DFT results

Crystal & System & Method & Remark & Result \\
\hline
reaction Ru(Me-amd)2(CO)2(g) + 4 NH3(g) → Ru(s) + 8 HCN(g) + 2 CO(g) + 11 H2(g) & Me-amd: N,N'-dimethylacetamidinate & rev-vdW-DF2 & this method missed its lab check, putting depositions too far uphill & Gibbs free energy of reaction at 400 °C and 1 bar partial pressure of each gas 0.35 eV \\
reaction 3 AlH3(N(CH3)3)(g) + 1/2 [Cu(Me-amd)]2(g) → CuAl2(s) + AlH2(Me-amd)(g) + 3 N(CH3)3(g) + 7/2 H2(g) & Me-amd: N,N'-dimethylacetamidinate & RPBE//rev-vdW-DF2 & this method missed its lab check, putting depositions too far uphill & Gibbs free energy of reaction at 200 °C and 1 bar partial pressure of each gas -4.78 eV; Gibbs free energy of reaction at 300 °C and 1 bar partial pressure of each gas -5.29 eV; Gibbs free energy of reaction at 400 °C and 1 bar partial pressure of each gas -5.81 eV \\